At the DFT-PBE level, tetragonal Al₅NiCo₄ (No. 83) (-3.6% biaxial strain in the (001) plane) shows a density of states within about 0.2 eV of the Fermi level of 0.516 states/eV per atom, a largest spin moment on one atom of 0.000 μB, an energy relative to the unstrained cell of 15.11 meV/atom and a mean in-plane stress, positive in tension of -4.720 GPa.

According to DFT-PBE, BC8 Sn (at 2.5 GPa) has a density of states within about 0.2 eV of the Fermi level of 0.281 states/eV per atom.

According to revTPSS, monoclinic Mo₂WNb (No. 10) has a density of states within about 0.2 eV of the Fermi level of 0.456 states/eV per atom and a mean Fermi velocity of 7.373 10⁵ m/s.

According to DFT-PBEsol, orthorhombic NiPdSi₂ (No. 31) has a density of states within about 0.2 eV of the Fermi level of 0.291 states/eV per atom, a shear modulus (Hill average) of 67.77 GPa and a Young's modulus (Hill average) of 179.6 GPa.

According to DFT-r2SCAN, tetragonal Ti₂Sr₂As₂OF₂ (No. 139) has a density of states within about 0.2 eV of the Fermi level of 0.384 states/eV per atom.

At the DFT-r2SCAN level, Cu3Sn (P63/mmc) (remark: doubtful) shows a density of states within about 0.2 eV of the Fermi level of 0.281 states/eV per atom.

According to DFT (LDA), hexagonal VGaO₂Se₂ (No. 187) (on the lattice of InVO2Se2) (remark: doubtful) has a density of states within about 0.2 eV of the Fermi level of 0.594 states/eV per atom.

At the BLYP level, tetragonal ZrHfN₂ (No. 123) (-1.5% uniaxial strain along [110]) shows a density of states within about 0.2 eV of the Fermi level of 0.331 states/eV per atom, a mean Fermi velocity of 9.567 10⁵ m/s, an energy relative to the unstrained cell of 4.066 meV/atom and a uniaxial stress, positive in tension of -7.041 GPa.

At the DFT-r2SCAN level, rhombohedral Nb₂Si₃C₃Sn₂ (No. 160) shows a density of states within about 0.2 eV of the Fermi level of 0.552 states/eV per atom.

According to DFT-r2SCAN, orthorhombic HfSi₂ (No. 70) (on the lattice of TiSi2) has a density of states within about 0.2 eV of the Fermi level of 0.260 states/eV per atom.

According to r²SCAN+D3(BJ)-ATM, LaVSe4 (P2/m) has a density of states within about 0.2 eV of the Fermi level of 0.569 states/eV per atom, a spin polarisation near the Fermi level of 79.42 % and a largest spin moment on one atom of 1.613 μB.

At the DFT-PBEsol level, hexagonal CdAgN (No. 194) (remark: doubtful) shows a density of states within about 0.2 eV of the Fermi level of 0.160 states/eV per atom.

At the DFT-r2SCAN level, monoclinic WMn₃P₂As₂ (No. 6) shows a density of states within about 0.2 eV of the Fermi level of 0.410 states/eV per atom, a spin polarisation near the Fermi level of 0.36 % and a largest spin moment on one atom of 2.551 μB.

At the DFT-PBE level, monoclinic NbAsI (No. 8) (-4.5% uniaxial strain along [100]) shows a density of states within about 0.2 eV of the Fermi level of 0.606 states/eV per atom, an energy relative to the unstrained cell of 2.659 meV/atom and a uniaxial stress, positive in tension of 0.039 GPa.

At the DFT (LDA) level, W3Mn (R-3m) shows a density of states within about 0.2 eV of the Fermi level of 0.802 states/eV per atom, a mean Fermi velocity of 4.735 10⁵ m/s, a spin polarisation near the Fermi level of 28.41 % and a largest spin moment on one atom of 1.179 μB.

According to DFT-PBE, hexagonal WN (No. 194) (+2.25% uniaxial strain along [1-100]) has a density of states within about 0.2 eV of the Fermi level of 0.323 states/eV per atom, an energy relative to the unstrained cell of 8.126 meV/atom and a uniaxial stress, positive in tension of 11.62 GPa.

According to DFT-PBEsol, monoclinic Al₂CuNi (No. 10) (-1% biaxial strain in the (001) plane) has a density of states within about 0.2 eV of the Fermi level of 0.353 states/eV per atom, a mean Fermi velocity of 6.817 10⁵ m/s, an energy relative to the unstrained cell of 2.542 meV/atom and a mean in-plane stress, positive in tension of -3.191 GPa.

According to DFT-r2SCAN, tetragonal NbZrPbSrO₆ (No. 99) (at 5 GPa) has a density of states within about 0.2 eV of the Fermi level of 0.351 states/eV per atom.

At the DFT-PBE level, orthorhombic MoCr₃N₂ (No. 44) shows a density of states within about 0.2 eV of the Fermi level of 0.771 states/eV per atom.

At the DFT-r2SCAN level, orthorhombic Ta₃VP₄ (No. 25) shows a density of states within about 0.2 eV of the Fermi level of 0.178 states/eV per atom.

According to RPBE, VPtSe4 (C2/m) has a density of states within about 0.2 eV of the Fermi level of 0.412 states/eV per atom, a spin polarisation near the Fermi level of 62.27 % and a largest spin moment on one atom of 1.403 μB.

At the PW91 level, Au5Bi (R32) (remark: doubtful) shows a density of states within about 0.2 eV of the Fermi level of 0.249 states/eV per atom.

Experiment gives unstrained CrTe (NiAs type, P63/mmc) an ordered moment of 2.45 μB (for Cr). At the DFT (LDA) level, NiAs-type CrTe (-2% biaxial strain in the (0001) plane) shows a density of states within about 0.2 eV of the Fermi level of 0.710 states/eV per atom, a mean Fermi velocity of 3.689 10⁵ m/s, a spin polarisation near the Fermi level of 38.24 % and a largest spin moment on one atom of 3.572 μB.

According to revPBE, a two-dimensional crystal of TiSSe has a density of states within about 0.2 eV of the Fermi level of 0.153 states/eV per atom.